Simulation summary

[harmonic transition-state theory on RPBE//rev-vdW-DF2] fragmentation of adsorbed SiCl2CH3 into CH3 and SiCl2 adspecies on Si-terminated TaSi2(10-12): log₁₀ of the forward rate constant kf (s⁻¹) at 200 °C = 3.9, log₁₀ of the forward rate constant kf (s⁻¹) at 300 °C = 5.4, log₁₀ of the forward rate constant kf (s⁻¹) at 400 °C = 6.4, common logarithm of the rate constant of the back reaction in s⁻¹ per site, at 300 °C and unit coverages = 6.7
[optB88-vdW//r²SCAN+rVV10] a-HfO2 (6.7 OH/nm²), reaction O-H* + HfCp2Me2 → O-Hf(C5H5)Me2* + CpH (HfCp2Me2 = bis(cyclopentadienyl)dimethylhafnium) at a full inhibitor layer of aniline (bound by aniline + OH* → C6H6N* + H2O; 4.2 per nm²), less one molecule per cell,, 1.19 nm² supercell (remark: not checked against measurements; a surface atom is drawn up, over an unknown barrier; one patch of a glass that a learned potential made): ΔE_rxn (separated reactants → adsorbed products) = 0.49 eV, reaction energy from the separated reactants to the separated products = 0.51 eV
[r2SCAN meta-GGA] Cl substituting for Si at the coincidence interface of C54 TiSi2(001) with Si-terminated 3C-SiC(111), most stable site, one solute atom per 0.59 nm², matched at 3:7 surface cells, rotated by 10.7°, SiC strained by 1.6% and 1%, with a the shortest axis and c the longest (remark: an idealized interface, with no sites tried inside the SiC): r_min(Cl–Ti) measured from the solute = 2.44 Å, r_min(Cl–Si) measured from the solute = 2.76 Å, r_min(Cl–C) measured from the solute = 3.29 Å, Bader charge on the Cl solute atom = -0.79 e, Hirshfeld magnetic moment on the Cl solute atom = 0.00 μ_B, Voronoi cell volume of the Cl solute = 16.1 Å3
[DFT (PBEsol)] α-cristobalite SiO2(101) with 4.9 single silanols per nm², band of the torsion of OH bonded to Si (2 modes per cell) at the reacting site before the step Hf-O-H* + HfCl4 → Hf-O-HfCl3* + HCl (earlier: HfCl4 binds at O-H and loses Cl as HCl, then H2O replaces the grafted group's Cl with OH, releasing HCl (three times)), 1.6 nm² cell (remark: such values missed their lab check in r2SCAN+rVV10): ω_harm (intensity-weighted mean) = 850 1/cm
[DD-PBE0 on HSE06 geometries] 4H-SiC, titanium–vacancy defect pair (TiSi–VC), 4H polytype, charge -1, spin 1/2, on the hexagonal site of C and the quasi-cubic site of Si, about Cs symmetry, nucleus: Si with 4 C at 1.88 to 1.89 Å, 5.18 Å from the atom with the most spin, mean of 2 alike (remark: the isotropic part lacks core polarization): isotropic HFCC of ²⁹Si = -28.9 MHz, anisotropic part b of the silicon-29 hyperfine interaction (where A∥ = a + 2b) = -3.18 MHz
[rev-vdW-DF2] decomposition of adsorbed MoO to Mo and O adatoms on Mo(110) precovered with 7.1 × 10¹⁴ C atoms/cm², surface cell area 1.12 nm² (remark: this method puts whole depositions too far uphill; the surface itself rearranges; the layer rearranges into a higher form than its reference, and a lower one may exist; the layer rearranges into a lower form than its reference; the layer has a lower arrangement that the search missed; the search may have missed a lower arrangement of the layer; may include a further rebuilding of the surface): ΔEr (each adsorbed species calculated separately) = -0.01 eV
[r²SCAN+rVV10] clean Si-Co-Si trilayer-terminated CoSi2(111), surface Co atom (bonded to 7 Si, and to Cl of the adsorbate; 0.5 Å below the adsorbate-free surface's top heavy atom; one of 2 alike) beside reacted Cl2 (split into 2 × Cl (on Co and Si)), θ = 0.91 nm⁻² (remark: other products may be lower): minimum bond distance r_min(Co–Si) = 2.29 Å, Co-Si bond length (max) = 2.38 Å, cobalt–chlorine bond distance to the adsorbate = 2.41 Å
[r²SCAN+rVV10//rev-vdW-DF2] Ni(CH3C(O)CHC(CH2)O)(acac) adsorbed on Si-terminated NiSi2(111), acac: acetylacetonate (remark: the same calculation in rev-vdW-DF2 missed its lab check; some starts fell apart, so it may be short-lived): formation energy ΔEf with respect to solid nickel and gaseous CH4, H2O and H2 = 9.62 eV